Crystal; Symmetry; Case; Functional; Total energy per atom referenced to zero strain [meV atom⁻¹]; ⟨σ∥⟩ (tension positive) [GPa]
InGa5AlSb7; No. 160; (10-10) biaxial strain, ε = +1.6%; DFT-PBE; 4.159; 1.390
α-PbO2-type SnO2; Pbcn; -1% biaxial strain in the (010) plane; DFT (LDA); 2.232; -3.054